Zr₃Ti₃GeSi₂ (space group P31m) by r2SCAN+SOC → density of states within about 0.4 eV of the Fermi level 0.679 states/eV per atom
Ca₃CuN₂O (space group P4/mmm) by vdW-DF3-opt2 → density of states within about 0.4 eV of the Fermi level 0.447 states/eV per atom
ScZrSnC (space group P-6m2), neutral Sc-on-Zr antisite, 32-atom cell by TM → density of states within about 0.4 eV of the Fermi level 0.367 states/eV per atom
zirconium germanide Zr₅Ge₃ (space group P6₃/mcm), tantalum dopant on a zirconium site (Ta_{Zr}) (15-fold site), 1 in 20 by r2SCAN+D3(BJ)-ATM+SOC → density of states within about 0.4 eV of the Fermi level 0.530 states/eV per atom
zirconium monosulfide (ZrS) (space group P4/nmm), lithium dopant on a zirconium site (Li_{Zr}), 12.5% Li by HSE12s → density of states within about 0.4 eV of the Fermi level 0.386 states/eV per atom
SrMg₃Ag₂ intermetallic (space group P6/mmm), neutral magnesium vacancy defect (Vac_{Mg}), 36-atom cell by GGA-PBEsol → density of states within about 0.4 eV of the Fermi level 0.516 states/eV per atom
Hf2InTe4 (space group P2/m), Ti substituting for Hf (site 1 of 2), 1 in 8 by HSEsol → density of states within about 0.4 eV of the Fermi level 0.370 states/eV per atom
CoPtNi₃Al₅ intermetallic (space group P4mm) by r²SCAN → density of states within about 0.4 eV of the Fermi level 0.442 states/eV per atom
ytterbium silver germanide YbAgGe (space group P-62m) by r²SCAN (remark: doubtful) → density of states within about 0.4 eV of the Fermi level 4.141 states/eV per atom
hafnium nitride Hf₃N (space group P6₃22) by optB88-vdW → density of states within about 0.4 eV of the Fermi level 0.564 states/eV per atom
zirconium platinum arsenide ZrPt₅As (space group P4/mmm), silicon dopant on an arsenic site (Si_{As}), 1 in 4 by GGA-PBEsol → density of states within about 0.4 eV of the Fermi level 0.392 states/eV per atom
strontium silver zinc phosphide Sr₃Ag₂Zn₂P₄ (space group P-3m1), neutral silver vacancy defect (Vac_{Ag}), 33-atom cell by optPBE-vdW → density of states within about 0.4 eV of the Fermi level 0.099 states/eV per atom
CoAgCu₆ intermetallic (space group P4/mmm) by r²SCAN → density of states within about 0.4 eV of the Fermi level 0.355 states/eV per atom, spin polarisation near the Fermi level -20.38 %, largest spin moment on one atom 1.829 μB
CaMg₂LaAg₄ intermetallic (space group R-3m), neutral lanthanum vacancy defect (Vac_{La}), 32-atom cell by HISS → density of states within about 0.4 eV of the Fermi level 0.443 states/eV per atom
Zr3TaSe8, neutral Se vacancy (site 3 of 4) in a sheet, 36-atom cell by r²SCAN → density of states within about 0.4 eV of the Fermi level 0.290 states/eV per atom
platinum tin antimonide Pt₅SnSb (space group P4/mmm) by r2SCAN+D3(BJ)-ATM → density of states within about 0.4 eV of the Fermi level 0.353 states/eV per atom
Zr2Co12P7 (space group P-6) by GGA-PBEsol → density of states within about 0.4 eV of the Fermi level 0.757 states/eV per atom, spin polarisation near the Fermi level -15.77 %, largest spin moment on one atom 0.671 μB
Ir₂Co₃ intermetallic (space group I4/mmm), iron dopant on an iridium site (Fe_{Ir}), 1 in 10 by HSE (remark: doubtful: the cells may be in different spin or electronic states, so their differences needn't come from the stated change) → density of states within about 0.4 eV of the Fermi level 0.520 states/eV per atom, spin polarisation near the Fermi level -22.99 %, net spin moment of the cell 38.37 μB
Au3In (space group Pm-3m), neutral C interstitial, 32-atom cell by HSE → density of states within about 0.4 eV of the Fermi level 0.277 states/eV per atom
Zr4TaNb3N8 (space group Amm2) by optPBE-vdW → density of states within about 0.4 eV of the Fermi level 0.405 states/eV per atom
Mg₄RhPd₂Ag intermetallic (space group R-3m), neutral silver-on-palladium antisite (Ag_{Pd}), 32-atom cell by OFR2 → density of states within about 0.4 eV of the Fermi level 0.401 states/eV per atom
HfTiMo2N2 (space group Pm), neutral Hf vacancy, 24-atom cell by GGA-PBEsol → density of states within about 0.4 eV of the Fermi level 0.442 states/eV per atom
barium titanium niobium oxide Ba₂TiNbO₆ (space group Fm-3m), cadmium dopant on a titanium site (Cd_{Ti}), 1 in 4 by r²SCAN → density of states within about 0.4 eV of the Fermi level 0.123 states/eV per atom
BaIrIn2 (space group R3m), Zn substituting for In (site 2 of 2), 1 in 16 by GGA-PBEsol → density of states within about 0.4 eV of the Fermi level 0.562 states/eV per atom
HfNi₁₂Al₃ intermetallic (space group P4/mmm), silver dopant on a nickel site (Ag_{Ni}) (site 3 of 5), 8.33% Ag by GGA-PBEsol → density of states within about 0.4 eV of the Fermi level 0.812 states/eV per atom, spin polarisation near the Fermi level -10.93 %, net spin moment of the cell 0.857 μB, largest spin moment on one atom 0.175 μB
Ba₂Pt₃AuGa₄ intermetallic (space group P-4m2), aluminum dopant on a platinum site (Al_{Pt}) (4-fold site), 1 in 12 by HSE → density of states within about 0.4 eV of the Fermi level 0.470 states/eV per atom
ScZrRh2 (space group P4/mmm), W substituting for Sc, 1 in 8 by HSE → density of states within about 0.4 eV of the Fermi level 0.449 states/eV per atom
palladium copper arsenide Pd₂CuAs (space group Fm-3m), neutral copper-on-arsenic antisite (Cu_{As}), 32-atom cell by vdW-DF3-opt2 → density of states within about 0.4 eV of the Fermi level 0.463 states/eV per atom
gold silver gallium antimonide Au₇AgGa₂Sb₂ (space group I4/mmm), neutral gold vacancy defect (Vac_{Au}) (6-fold site), 24-atom cell by HSE → density of states within about 0.4 eV of the Fermi level 0.351 states/eV per atom
RuNi6Zn (space group P4/mmm), neutral Zn vacancy, 32-atom cell by GGA-PBEsol → density of states within about 0.4 eV of the Fermi level 1.481 states/eV per atom, spin polarisation near the Fermi level -3.74 %, net spin moment of the cell 2.934 μB, largest spin moment on one atom 0.165 μB
WTi2Si2C5 (space group R3m) by rMS-RPBEl → density of states within about 0.4 eV of the Fermi level 0.272 states/eV per atom
Rh₃CuZn₂ intermetallic (space group Cmmm) by r²SCAN → density of states within about 0.4 eV of the Fermi level 1.079 states/eV per atom